Computed values

According to PBEsol at r2SCAN's lattice, interstitial H in zinc-blende ZnS (F-43m) (charge -1, C2v symmetry, local vibrational mode: the highest of 3) has a harmonic vibrational frequency (64-site supercell, single k-point) of 1207 cm^-1. According to r2SCAN ΔSCF on r2SCAN+rVV10 geometries, a surface Pd atom (bonded to H and 9 Pd, and to As of the adsorbate; 0.1 Å above the adsorbate-free surface's top heavy atom) beside reacted AsH3 (split into As (on Pd) and 3 × H (on Pd)) on uncovered (111) face of palladium (coverage 0.95 × 10¹⁴ cm⁻²) (remark: its lab check passed, but had no case like this; other products may be lower) has a BE(Pd 3d5/2) relative to the Fermi edge with single-line experimental calibration of 335.93 eV, a XPS chemical shift of Pd 3d5/2 from the substrate component of 0.85 eV, a Pd 3d5/2 CLS in the initial-state approximation, relative to the substrate peak of 0.42 eV and a Pd 3d5/2 final-state shift vs. the substrate line of 0.43 eV. At the r²SCAN level, fluorine substituting for oxygen in amorphous indium zinc oxide with In:Zn = 1:2 (at an O site with original Zn–O bonds of 2.02 and 2.04 Å and In–O bonds of 2.09 and 2.16 Å) (remark: a learned potential made the glass; not checked against measurements; one site in one model) shows a Fermi level, counted upwards from the conduction band minimum, at which the ion takes two electrons and parts into a neutral O vacancy and a distant ion (charge +1) of 0.90 eV. According to RPBE//r2SCAN+rVV10, the ligand transfer F* + HBr → Br* + HF, which hands Br to a top Al atom (originally bonded to 5 F) on α-AlF₃(011̄2), 5c site (1.92 nm² slab cell) (remark: not checked against measurements; the ligand ends on another atom) has a ΔE (most strongly bound state found → separated products) of 0.93 eV. According to r²SCAN, Si-substituted anatase TiO₂ (I41/amd) ([Si] = 9.1×10²⁰ cm⁻³, 3.12% of Ti sites) (periodic charge-neutral doping, pristine r2SCAN lattice constants) (remark: not checked against measurements) has a mean lattice strain Δa/a on cell relaxation of -0.264 %, a (c − c₀)/c₀ expected on cell optimisation of -0.283 %, a lattice strain perpendicular to the c axis upon cell relaxation of -0.255 %, a dopant lattice expansion coefficient β = (Δa/a)/N of -2.89 Å^3 and a theoretical lattice-strain contribution to the doping-induced band gap change of 0.009 eV. According to r2SCAN with half a core hole, an O atom (neighbours Ga at 1.85 Å (which has 4 O), Ga at 1.86 Å (4 O), Ga at 1.96 Å (5 O); 3.0 Å from the defect) at an O vacancy (charge +2; the missing O was bonded to 3 Ga; nearest metals Ga at 2.2 Å, Ga at 2.6 Å, Ga at 2.6 Å, Ga at 3.1 Å and Ga at 3.2 Å) in amorphous In-Ga oxide (In:Ga = 1:2) (remark: such values missed their lab check; a learned potential made the glass; includes a lasting rearrangement of the glass) has a change in oxygen K-edge X-ray absorption onset energy from that of the same atom without the defect of -0.22 eV and an O K-edge NEXAFS centroid shift referenced to the same atom without the defect of 0.00 eV. At the DD-r2SCAN level, Sb_N in wurtzite aluminum nitride (total spin moment of 3 μB in the +3 charge state and 2 μB in the +2 charge state) (remark: the spin is unsure) shows an offset ΔQ of the potential energy curve minima for charge states +3 and +2 of 1.54 amu^½ Å and a largest shift in atomic position between the relaxed +3 and +2 charge states of 0.10 Å. According to r²SCAN, an O atom (bonded to 2 Ga and 1 Zn at 1.83 to 2.04 Å) in amorphous ternary oxide containing gallium and zinc in a mole ratio of 1 to 1 (no defects, quench #7) (remark: such values missed their lab check; a learned potential made the glass) has a C_Q (e²qQ/h) of ¹⁷O of 4.47 MHz and a quadrupolar asymmetry of 0.46. At the optB86b-vdW level, a bilayer of H-MoSTe (S-Mo-Te from the bottom) on H-MoSTe (Te-Mo-S from the bottom) midway between AbA BcB and AbA CaC stacking (site order: bottom to top, uppercase = anion) (remark: not checked against measurements; sensitive to the choice of valence shells) shows an energy difference ΔE with respect to the AbA BcB stacking order of 18.56 meV per unit cell and an interlayer distance between facing atomic planes of 3.042 Å. At the HSE06 level, Ti_Ge in alpha-quartz germania (total spin moment of 1 μB in the +1 charge state and 0 μB in the 0 charge state) (remark: the same atoms are lower as another defect) shows an offset ΔQ of the potential energy curve minima for charge states +1 and 0 of 2.54 amu^½ Å and a largest shift in atomic position between the relaxed +1 and 0 charge states of 0.18 Å. According to r2SCAN+rVV10, one Kr atom in amorphous-phase La₂Si₂O₇ (at rest in the lowest-energy site of one cell, centered 2.61 Å from the nearest atom of the pristine glass, shortest contact Kr–O 2.85 Å) (remark: a learned potential made the glass) has a Bader atomic charge Q(Kr) of 0.01 e, a Δr_max of the host atoms of 0.28 Å and a glass strain energy of 0.23 eV. At the HSE06 on r2SCAN geometries level, an O atom (neighbours Ga at 2.07 Å (which has 5 O), In at 2.17 Å (6 O), In at 2.20 Å (6 O), In at 2.34 Å (4 O); 4.18 Å from the defect) at an O vacancy holding one H (charge 0; as H on metal; the missing O was bonded to 1 In and 2 Ga; nearest metals In at 2.1 Å, Ga at 2.1 Å, Ga at 2.2 Å, Ga at 3.1 Å and In at 3.4 Å) in amorphous ternary oxide containing indium and gallium in a mole ratio of 1 to 1 (remark: a learned potential made the glass; this form is never the stable one in HSE06) shows a site-projected s spin magnetisation (PAW sphere) of 0.010 electrons and a p-projected spin density integrated over the atomic PAW sphere of 0.055 electrons. At the ωB97M-V/SMD//B3LYP-D4 level, the cleavage of the Si–N bond of the silicon nitride cluster model Si(OH)₃-NH₂ by NH₃ in aqueous solution (extra explicit waters: 3, etchant: 1 M, mechanism: associative) (remark: this method missed its lab check) shows an electronic energy of the entrance-channel complex relative to the separated-reactant asymptote of -52.3 kJ mol⁻¹, an electronic energy of transition state 1 (silicon–nitrogen bond formation) referenced to the infinitely separated reactants of -21.8 kJ mol⁻¹, an electronic energy of the adduct intermediate relative to the separated reactants of -37.0 kJ mol⁻¹, a ΔE_elec of the Si–N bond-breaking transition state TS2 vs. separated reactants of -21.1 kJ mol⁻¹ and an electronic energy of the product complex relative to the isolated reactants of -78.2 kJ mol⁻¹. At the PBEsol on rescaled r2SCAN geometries level, a free-standing (001) slab, 1.17 nm thick, of MoSi₂ (molybdenum disilicide) (I4/mmm) (9-atomic-layer slab, Si-terminated on both sides, unrelaxed spacing of 1.29 Å to the subsurface Mo layer, ordered N adlayer of 9.7 atoms/nm² on the top surface) (remark: not checked against measurements) shows an E_ads per N atom (vs. ½ N₂, negative = exothermic, ZPE excluded) of -0.66 eV. At the LDA on r2SCAN+rVV10 geometries level, a free-standing (001) film of 6 cation layers cut from monoclinic (P21/c) Hf0.5Zr0.5O2 (Hf and Zr in alternate planes, 2×1 cell, bare, doped with 2 Sc for Hf and 1 O vacancy per 53 Å² cell, dopants in the second cation layer at the face with the lower vacuum level before doping) (remark: the same calculation in r2SCAN+rVV10 missed its lab check) shows a scandium segregation energy relative to the mid-slab position, negative values favorable of -0.132 eV per Sc. At the r²SCAN level, an O atom (bonded to 2 Ga and 1 Zn; 3.00 Å from the defect) at an O vacancy (charge 0; the missing O was bonded to 3 Ga; nearest metals Ga at 1.4 Å, Ga at 1.6 Å, Ga at 2.0 Å, Zn at 3.4 Å and Ga at 3.5 Å) in amorphous ternary oxide containing gallium and zinc in a mole ratio of 2 to 1 (remark: not checked against measurements; a learned potential made the glass; with the core hole its sign may differ) shows an O 1s BE shift (initial state only) vs. mean O BE of the defect-free film of 0.12 eV and an initial-state O 1s core-level binding energy shift relative to the same atom in the defect-free structure of 0.10 eV. According to DD-PBE0 on HSE06 geometries, Ge on Si's site next to S on O's site in α-quartz SiO2 (P3221) (charge -1, spin 1/2, about C1 symmetry, nucleus: Ge with 3 O at 1.81 to 1.84 Å and 1 S at 2.39 Å, part of the defect and with the most spin) (remark: a lower, rearranged state exists; the isotropic part lacks core polarization) has a ⁷³Ge isotropic HF parameter a of -736 MHz and a ⁷³Ge axial hyperfine parameter b (defined by A∥ = a + 2b) of -12.8 MHz. According to harmonic transition-state theory on rev-vdW-DF2, the reaction N2H4* → NH2NH* + H* on Ru(10-15) precovered with 2.2 tmm per nm² (1.35 nm² cell, tmm: trimethylenemethane) (remark: this method missed its lab check on clean surfaces' barriers; the layer has a lower arrangement that the search missed; counts from the reactant's rearranged layer; the search may have missed a lower arrangement of the layer; any barrier to entering the layer is left out) has a log10 of the reactive sticking coefficient at 300 °C, neglecting site blocking by the layer of 0.0. At the r2SCAN+rVV10 level, HF/β-Si₃N₄(0001) (reconstructed, initially bare, HF coverage 4.7 nm⁻²) (1.50 nm² slab cell) (remark: a rebuilt layer, which a real surface needn't reach) shows a valence band maximum of the slab's upper half relative to vacuum of -6.20 eV and a lowest empty level of the top half of the slab, measured from vacuum of -2.90 eV. According to HSE06, interstitial H near the interface of amorphous Al2O3 on ZnO(11-20) (distance to interface 2 = 4.2 Å, in a-Al₂O₃, CN(O) = 1 at q = +1, CN(Al) = 1 at q = -1) (remark: one site in one model; one charge is only metastable; includes a wider rearrangement of the stack; not converged with the cell's size; this method missed its lab check) has an energy of the +1/-1 transition level relative to the valence-band edge of ZnO of 3.77 eV, a (+1/-1) charge transition level below the CBM of ZnO of -1.25 eV, a +1/-1 trap level above the valence band edge of amorphous Al₂O₃ of 4.10 eV and a trap level (+1/-1) below EC of a-Al₂O₃ of 1.34 eV. At the BEEF-vdW on rescaled rev-vdW-DF2 geometries level, atomic H on the Si/Ti-terminated C54-TiSi2(131) surface (axes a < b < c, 1.4 H atoms/nm², most stable site) (remark: the same calculation in rev-vdW-DF2 missed its lab check on pure metals) shows a H binding energy on the surface relative to half a gas-phase H₂ molecule (negative if exothermic) of -0.13 eV. At the r²SCAN level, interstitial F at the coincidence interface of Pnma NiSi(010) with Ta-terminated WC-type TaN(0001) (ground-state solute site, one solute per 1.42 nm² of interface, lattice-matched at 5:19 surface cells with a 7.4° twist, TaN strained by 3.5% and -3%) (remark: an idealized interface, with no sites tried inside the TaN) shows a r_min(F–Ta) measured from the solute of 2.09 Å, a r_min(F–N) measured from the solute of 2.65 Å, a r_min(F–Ni) measured from the solute of 2.71 Å, a r_min(F–Si) measured from the solute of 2.76 Å, a Bader charge on the F solute atom of -0.79 e and a V_Vor(F solute) of 13.4 Å^3. According to PW6B95-D3(BJ)//ωB97X-D3(BJ), the reactant complex of the gas-phase abstraction Cu(acac)2 + O → Cu(CH3C(O)CHC(CH2)O)(acac) + OH (quartet; acac: acetylacetonate) (remark: not checked against measurements) has a 298 K enthalpy referenced to the isolated reactants of -11.3 kJ mol⁻¹. At the ωB97M-V/SMD//B3LYP-D4 level, the third transition state in the aqueous cleavage of the Ti-O bond of Ti(OSiH3)2(OH)-OSiH3 (a cluster model of a silicate of Ti) by HF (3 further explicit waters, etchant at 1 mol/L, a path on which the metal first binds the new group; at this point: Ti-O breaks) shows a Wiberg bond order between the central Ti and the leaving O of 0.03, an IAO charge on the central Ti atom of 1.53 e and a net atomic charge of the leaving O from IAO population analysis of -0.89 e. At the harmonic transition-state theory on r2SCAN+rVV10//rev-vdW-DF2 level, the elementary step AlH(CH₃)₂* → AlH(CH₃)* + CH₃* on θ-CuAl₂(001) (Al termination) precovered with 2.2 hexafluoroacetylacetonate (hfac) per nm² (1.83 nm² cell, hfac: hexafluoroacetylacetonate) (remark: the same calculation in rev-vdW-DF2 missed its lab check on clean surfaces' barriers; the layer rearranges into a lower form than its reference; counts from the reactant's rearranged layer; the search may have missed a lower arrangement of the layer) shows a base-10 logarithm of the forward reaction rate constant in s⁻¹ at 200 °C of 9.2, a base-10 logarithm of the forward reaction rate constant in s⁻¹ at 300 °C of 9.9 and a base-10 logarithm of the forward reaction rate constant in s⁻¹ at 400 °C of 10.3. According to PBEsol on r2SCAN+rVV10 geometries, a shorted capacitor of polar (Pca21) Hf0.5Zr0.5O2 (001) between Ta-ended TaN(111) electrodes (8 cation planes thick, ordered alloy, rock-salt TaN strained to fit the film, abrupt single-domain model, polarization counted from cubic fluorite, with 1/2 O removed and 1/2 F added for each outermost cation at its top interface, at the top electrode) (remark: the same calculation in r2SCAN+rVV10 missed its lab check; an electrode reconstructed; includes any change in the interface's bonding) has an electron barrier change ΔΦn upon polarization switching (away from the electrode minus toward it) of -0.33 eV. At the PBEsol on r2SCAN geometries level, an extra Ru atom in amorphous TeO2 (charge -1, Fermi level at mid-gap, mean over cells' lowest sites) (remark: not checked against measurements; a learned potential made the glass) shows a dissolution energy relative to bulk Ru of 2.01 eV and a solution energy referenced to the isolated Ru atom of -5.76 eV. At the optB88-vdW//rev-vdW-DF2 level, the reaction Co(CH2CHCH2)(CO)3(g) + 2 SiH2I2(g) → CoSi2(s) + 3/2 C2H2(g) + 3 CO(g) + 3 H2(g) + 2 I2(g) (remark: this method missed its lab check, putting depositions too far uphill) shows an electronic reaction energy ΔEr of 6.98 eV, a ΔrG at 200 °C, pi = 1 bar for every gas of 2.47 eV, a ΔrG at 300 °C, pi = 1 bar for every gas of 1.65 eV and a ΔrG at 400 °C, pi = 1 bar for every gas of 0.83 eV. According to r2SCAN ΔSCF, F on O's site next to F on O's site in wurtzite BeO (P63mc) (charge -2, atom: Be with 2 O at 1.74 to 1.83 Å, 2 Be at 2.05 to 2.20 Å and 1 F at 2.12 Å, 1.2 Å from the defect) (remark: such values missed their lab check, which had only other elements; functionals differ on Be's initial-state shifts) has an initial-state Be 1s binding-energy shift with respect to the pristine crystal of -1.45 eV and a core-hole screening component of the beryllium 1s XPS chemical shift vs. the defect-free crystal of -1.41 eV. At the rev-vdW-DF2 level, H migration in bulk Cu (remark: the same calculation in r2SCAN missed its lab check) shows a total activation energy for diffusion of 0.32 eV. According to r²SCAN, Mo₂C (dimolybdenum carbide) (Pbcn) (ζ-Fe₂N structure, a < c < b, shear along [001] on (100), remaining stresses relaxed to zero) has a shear stress based on instantaneous area at a shear strain γ of 17.5% of 20.9 GPa, a shear stress based on instantaneous area at a shear strain γ of 19.2% of 20.8 GPa and a shear stress based on instantaneous area at a shear strain γ of 21% of 20.1 GPa. According to r2SCAN with a full core hole, an O atom (neighbours Zn at 1.94 Å (which has 3 O), Ga at 1.94 Å (4 O), Ga at 1.97 Å (4 O), Zn at 2.37 Å (4 O); 2.0 Å from the defect) at an O vacancy (charge +2; the missing O was bonded to 2 Ga and 1 Zn; nearest metals Ga at 1.6 Å, Ga at 2.0 Å, Zn at 2.4 Å, Ga at 3.3 Å and Zn at 3.3 Å) in In-Ga-Zn oxide (amorphous, 1:3:6 metal atomic ratio) (broadened by 1 eV, energy scale aligned to the experimental peak of ZnO) (remark: not checked against measurements; a learned potential made the glass; includes a lasting rearrangement of the glass) has an oxygen K-edge photoabsorption cross section at peak 1 of 2 of 1.22 Mb and an oxygen K-edge photoabsorption cross section at peak 2 of 2 of 0.95 Mb.